DFT results

At the HSE06 level, monoclinic BeGe4O9 in C2/m, no. 12 (temperature: 300) shows an average isotopically pure lattice thermal conductivity at 300 K (BTE, HSE06) of 28.71 W m-1 K-1, a 4ph share of the total scattering rate of heat-carrying phonons at 300 K (HSE06 phonon BTE) of 3.1 % and a phonon mean free path at 50% cumulative lattice thermal conductivity at 300 K (BTE, HSE06) of 54.2 nm.
At the HSE06 level, tetragonal NbV3O4(PO4)4 in I4, no. 79 (temperature: 300) shows an average isotopically pure lattice thermal conductivity at 300 K (BTE, HSE06) of 3.00 W m-1 K-1, a 4ph share of the total scattering rate of heat-carrying phonons at 300 K (HSE06 phonon BTE) of 20.1 % and a phonon mean free path at 50% cumulative lattice thermal conductivity at 300 K (BTE, HSE06) of 9.1 nm.
According to HSE06, Ba3Ta6Si4O26 in P-62m (temperature: 300) has an average isotopically pure lattice thermal conductivity at 300 K (BTE, HSE06) of 3.19 W m-1 K-1, a 4ph share of the total scattering rate of heat-carrying phonons at 300 K (HSE06 phonon BTE) of 9.6 % and a phonon mean free path at 50% cumulative lattice thermal conductivity at 300 K (BTE, HSE06) of 22.3 nm.
According to HSE06+D3, monoclinic Si7P8 in P2_1/m, no. 11 has an average isotopically pure lattice thermal conductivity at 300 K (BTE, HSE06) of 29.39 W m-1 K-1.
According to HSE06, orthorhombic ordered Ga0.2Al0.8P in Cmc2_1, no. 36 (temperature: 300, grain: 20) has an average isotopically pure lattice thermal conductivity at 300 K (BTE, HSE06) of 40.89 W m-1 K-1, a 4ph share of the total scattering rate of heat-carrying phonons at 300 K (HSE06 phonon BTE) of 6.2 % and a phonon mean free path at 50% cumulative lattice thermal conductivity at 300 K (BTE, HSE06) of 266.6 nm.